Calculated properties

formula	space group	system	experiment	theory	remark	result
Mg3Ni20P6	Fm-3m	-	-	r2SCAN meta-GGA	-	mean CLTE (1000 K) 12.9 10⁻⁶/K; mean CLTE (1300 K) 13.1 10⁻⁶/K
Ag2CdGeS4	Pna21	-	-	r2SCAN meta-GGA	signs depend on the cell's orientation	piezoelectric modulus d15 15.7 pC/N; piezoelectric modulus d24 13.8 pC/N; piezoelectric modulus d31 6.0 pC/N; piezoelectric modulus d32 4.3 pC/N; piezoelectric modulus d33 -9.1 pC/N
Cr2UO6	P-31m	temp. 600 K	-	r²SCAN+U	-	cubic force at classical thermal amplitudes (% of harmonic) 19; four-phonon scattering as a percentage of all scattering of heat-carrying phonons 4; off-diagonal contribution to lattice thermal conductivity in percent 3
fluoborite (Mg3(BO3)F3)	-	-	-	r2SCAN meta-GGA	-	single-axis rms displacement u_rms (Mg, 298 K) 0.072 Å; single-axis rms displacement u_rms (B, 298 K) 0.065 Å; single-axis rms displacement u_rms (O, 298 K) 0.073 Å; single-axis rms displacement u_rms (F, 298 K) 0.085 Å
BaTbAgS3	C2/m	-	-	r²SCAN and r²SCAN+rVV10	-	highest longitudinal-optic (LO) polar mode frequency 303 cm-1
LaZnSn	P63/mmc	-	-	r2SCAN meta-GGA	-	phonon energy ħω below which 50% of the resistivity ρ(77 K) arises 12 meV
SnS2	R-3m	-	SnS2 (CdI2 type, P-3m1): size of the birefringence 0.69 (single crystal, at 690 nm); SnS2 (P-3m1): electronic permittivity 7.6 (in the basal plane, infrared reflectivity), refractive index 2.16 (along c)	HSE06 hybrid DFT	-	electronic dielectric constant 6.44; refractive index n 2.54; refractive index anisotropy (Δn) 0.491; below-bandgap Fresnel reflectance 0.189; electronic polarisability 10.7 Å³ per formula unit
FeGaIrO6	P-31c	at 300 K	-	r²SCAN+U	-	lattice component of thermal conductivity (κ_l) 6.2 W/m·K; monoisotopic lattice thermal conductivity 6.2 W/m·K; lattice thermal conductivity κ_L for 100 nm grains 4.2 W/m·K; lattice thermal diffusivity α_L 2.1 mm²/s; constant-volume heat capacity 2.98 MJ/(m³ K); heat-capacity-weighted anharmonic linewidth (% of frequency) 1.8
BaSeF6	R-3m	p-type carriers	-	HSE06 + spin-orbit coupling	-	Seebeck coefficient at 300 K and a carrier concentration of 1e+18 cm⁻³ 675 uV/K; Seebeck coefficient at 300 K and a carrier concentration of 1e+19 cm⁻³ 477 uV/K; Seebeck coefficient at 300 K and a carrier concentration of 1e+20 cm⁻³ 283 uV/K; Seebeck coefficient at 300 K and a carrier concentration of 1e+21 cm⁻³ 116 uV/K
SrCuSb	P63/mmc	n-type conduction	-	r²SCAN + spin-orbit coupling	The undoped crystal's own electrons and holes change the coefficient by 10 μV/K or more up to 10²⁰ per cm³ at 300 K, up to 10²⁰ at 600 K and up to 10²¹ at 900 K, and the second set's often at heavier doping and lower temperature too. Those values, of which some even have their sign reversed, hang on the overlap, and on giving electrons and holes the same relaxation time. r2SCAN can close a real gap. HSE06 gives these bands a gap of 0.23 eV	maximum PF/τ at 300 K with a Seebeck coefficient of at least 100 μV/K in magnitude 25 ×10¹⁰ W/(m K² s)
ZnV2O4	I41/a	-	-	PBEsol+U	-	static k value 12.9
C2H2N8O3Pb	C2/c	holes	-	r²SCAN + spin-orbit coupling	-	Seebeck coefficient at 900 K and a carrier concentration of 1e+18 cm⁻³ 797 uV/K; Seebeck coefficient at 900 K and a carrier concentration of 1e+19 cm⁻³ 599 uV/K; Seebeck coefficient at 900 K and a carrier concentration of 1e+20 cm⁻³ 400 uV/K; Seebeck coefficient at 900 K and a carrier concentration of 1e+21 cm⁻³ 200 uV/K
chalcopyrite BeSiAs2	I-42d	-	-	r2SCAN meta-GGA	-	single-axis rms displacement u_rms (Be, 0 K) 0.066 Å; single-axis rms displacement u_rms (Si, 0 K) 0.046 Å; single-axis rms displacement u_rms (As, 0 K) 0.039 Å
Hf2(CN2)N2	P-3m1	-	-	r2SCAN meta-GGA	-	single-axis rms displacement u_rms (Hf, 0 K) 0.028 Å; single-axis rms displacement u_rms (C, 0 K) 0.058 Å; single-axis rms displacement u_rms (N, 0 K) 0.058 Å
TbAgTe2	P-421m	-	-	r²SCAN+rVV10	-	single-axis rms displacement u_rms (Ag, 298 K) 0.159 Å; single-axis rms displacement u_rms (Tb, 298 K) 0.107 Å; single-axis rms displacement u_rms (Te, 298 K) 0.109 Å
Zr2Se3S3	Pm	-	-	r²SCAN+rVV10	-	square root of the a-axis mean-square displacement of Zr at 298 K 0.087 Å; r.m.s. amplitude of vibration of zirconium parallel to the b axis at 298 K 0.069 Å; u_rms of Zr along c at 298 K 0.090 Å; square root of the a-axis mean-square displacement of Se at 298 K 0.091 Å; r.m.s. amplitude of vibration of selenium parallel to the b axis at 298 K 0.089 Å; u_rms of Se along c at 298 K 0.095 Å
MnGa2O4	Fd-3m	at 300 K	-	r²SCAN+U	-	median mean free path Λ of thermal energy carriers 110 nm; v_median of heat-carrying phonons 3.6 km s⁻¹; median phonon scattering time for heat-carrying modes 24 ps
La5B2N6	C2/m	-	-	r2SCAN meta-GGA	-	Eliashberg coupling constant λ 0.24; relative contribution of the three lowest phonon branches to λ 8 %; T_c 0.00 K; T_c (anisotropic) 0.00 K; electronic heat capacity coefficient renormalised by electron-phonon coupling 3.5 mJ/(K² mol of formula units); spin-summed Fermi-level DOS 0.09 per eV per atom
LaY7O12	C2/c	p-type carriers	-	r²SCAN + spin-orbit coupling	The holes are so heavy that they may hop rather than move in bands, which the calculation assumes	Seebeck coefficient at 600 K and a carrier concentration of 1e+18 cm⁻³ 806 uV/K; Seebeck coefficient at 600 K and a carrier concentration of 1e+19 cm⁻³ 608 uV/K; Seebeck coefficient at 600 K and a carrier concentration of 1e+20 cm⁻³ 410 uV/K; Seebeck coefficient at 600 K and a carrier concentration of 1e+21 cm⁻³ 210 uV/K
BaCaCoN2	C2/m	temp. 300 K	-	r2SCAN meta-GGA	-	lattice component of thermal conductivity (κ_l) 4.9 W/m·K; monoisotopic lattice thermal conductivity 4.9 W/m·K; lattice thermal conductivity κ_L for 100 nm grains 3.1 W/m·K; lattice thermal diffusivity α_L 2.6 mm²/s; constant-volume heat capacity 1.85 MJ/(m³ K); heat-capacity-weighted anharmonic linewidth (% of frequency) 2.3
Ba2FeO4	P21/c	-	-	r²SCAN+U	-	barium phonon band centre 98 cm-1; iron phonon band centre 314 cm-1; oxygen phonon band centre 343 cm-1
BaCaZnP2	Cmc21	holes	-	r²SCAN + spin-orbit coupling	The undoped crystal's own electrons and holes change the coefficient by 10 μV/K or more up to 10¹⁸ per cm³ at 900 K, and the second set's often at heavier doping and lower temperature too. Those values hang on the gap, and on giving electrons and holes the same relaxation time. r2SCAN usually makes a gap too narrow. HSE06 gives these bands a gap of 1.18 eV	Seebeck coefficient at 900 K and a carrier concentration of 1e+18 cm⁻³ 439 uV/K; Seebeck coefficient at 900 K and a carrier concentration of 1e+19 cm⁻³ 466 uV/K; Seebeck coefficient at 900 K and a carrier concentration of 1e+20 cm⁻³ 275 uV/K; Seebeck coefficient at 900 K and a carrier concentration of 1e+21 cm⁻³ 106 uV/K
K2PrCl5	Pnma	-	-	r²SCAN+rVV10	-	shortest Pr–Cl bond length 2.78 Å; shortest K–Cl bond length 3.13 Å
cubic double perovskite Sr2ZnWO6	-	n-type conduction	-	HSE06 + spin-orbit coupling	-	Seebeck coefficient at 900 K and a carrier concentration of 1e+18 cm⁻³ -831 uV/K; Seebeck coefficient at 900 K and a carrier concentration of 1e+19 cm⁻³ -633 uV/K; Seebeck coefficient at 900 K and a carrier concentration of 1e+20 cm⁻³ -434 uV/K; Seebeck coefficient at 900 K and a carrier concentration of 1e+21 cm⁻³ -236 uV/K